Simulation summary

When Pt8Sb in I4/mmm is calculated with PBEsol, the formation energy is -0.09 eV/atom. We ran PET-OMat-S (machine-learned potential) on a neutral Zr antisite on the Pd site (Zr_Pd) in PdRuZr2 in P4/mmm (32-atom supercell, elemental reference states) and found that its formation energy is 1.53 eV. When a neutral Ge vacancy (4-fold site) in La2HfRh4Ge3 in P-4m2 (30-atom cell) is calculated with PBEsol, the density of states within about 0.4 eV of the Fermi level is 0.558 states/eV per atom. When the (010) facet of KRbC2 in Pnma (d_slab = 5.7 Å) is calculated with PET-MAD-S 1.6 (machine-learned potential), the surface energy is 0.26 J/m2. When a neutral Ti-on-W antisite in Ti5WRu4 in P4/mmm (40-atom cell, from the pure elements) is calculated with PET-OMAD-S (machine-learned potential), the formation energy is -0.10 eV. When Ga substituting for Al in hcp Al in P63/mmc (1 in 48) is calculated with PBEsol, the substitution energy is 0.07 eV. We ran PBEsol on a neutral Ag antisite on the vanadium site (Ag_V) in VCu2AgSe4 in P-42m (32-atom supercell, elemental reference states) (remark: doubtful) and found that its formation energy is 4.53 eV. We ran CAM-B3LYP on CdHg6SeTe4S2 in Cm and found that its energy of mixing from CdHg6SeTe6 and CdHg6SeS6 in the Imm2 structure is 14.75 meV/atom. We ran r2SCAN on Zn2Ba4AsP3 in P1 (remark: doubtful: it includes the strain energy of another functional's geometry) and found that its formation energy is -1.08 eV/atom. We ran PBEsol on a Sb-for-Sn substitution (Sb_Sn) in SnGa3Co4 in R-3m (on 1 of 4 sublattice sites) (remark: doubtful) and found that its net spin moment of the cell is 7.478 μB. We ran MACE-MPA-0 (machine-learned potential) on Ga2PtZr2 in P4/mbm and found that its elastic constant C44 is 103.9 GPa, its Poisson's ratio (Hill average) is 0.283, its longitudinal speed of sound in a polycrystal is 4.829 km/s, its transverse speed of sound in a polycrystal is 2.659 km/s and its elastic Debye temperature is 336.3 K. We ran r²SCAN+rVV10+SOC on Pt3Mo in Pmmm and found that its density of states within about 0.4 eV of the Fermi level is 0.763 states/eV per atom. We ran B3PW91 on InCuSiTe4 in I-4 and found that its computed widest gap near the Fermi level is 2.235 eV and its computed gap between filled and empty levels is 2.235 eV. When a neutral Hf antisite on the Ir site (Hf_Ir) in Al3IrHf2 in R-3m (simulation box of 24 atoms) is calculated with HSE06, the density of states within about 0.4 eV of the Fermi level is 0.512 states/eV per atom. We ran PBEsol on a neutral O self-interstitial (O_i) in PbC4O4 in I4_1/amd (simulation box of 36 atoms) and found that its net spin moment of the cell is 2 μB and its largest spin moment on one atom is 1.320 μB. When the (100) facet of VTe4 in P4/mcc (d_slab = 6.4 Å) is calculated with HSE06, the computed band gap is 0.00 eV. When AlCdLa3S7 in P6_3 is calculated with PBEsol, the computed widest gap near the Fermi level is 2.167 eV and the computed gap between filled and empty levels is 2.167 eV. Experimentally, undoped BiSeI (Pnma) has an optical gap of 1.3 eV (light polarised E parallel to c). When a Te-for-I substitution (Te_I) in BiSeI in Pnma (on 1 of 8 sublattice sites) is calculated with PBE0@PBE (remark: doubtful), the computed widest gap near the Fermi level is 1.451 eV. When Zn4La in Cmcm is calculated with HSE06, the density of states within about 0.4 eV of the Fermi level is 0.461 states/eV per atom. We ran HSE12s on Al substituting for Ge (site 1 of 2) in Ba4Ge2O in P21/m (1 in 8) and found that its density of states within about 0.4 eV of the Fermi level is 0.343 states/eV per atom. When Ga substituting for Hg in HgPo in P3121 (1 in 12) is calculated with r2SCAN, the lattice constant a is 4.666 Å, the lattice constant c is 10.66 Å, the mean distance from the doped site to its 4 nearest neighbours is 2.795 Å and the change in volume per atom is -2.017 %. We ran PBEsol on a Ge-for-Si substitution (Ge_Si) (next to 1 Si and 3 Sn) in Sn3Si2 in Cm (on 1 of 12 sublattice sites) and found that its substitution energy is -0.16 eV. When a 2D sheet of ZnLiCl3 in Cmc2_1 (number of layers: 1) is calculated with vdW-DF3-opt2, the electron effective mass is 0.50 m_e. When Rh3Nb13 in Amm2 is calculated with r2SCAN, the density of states within about 0.4 eV of the Fermi level is 0.800 states/eV per atom.